First-principles data

[r2SCAN] Th₃SnN₃ in C2/m: quadrupole asymmetry parameter for tin = 0.23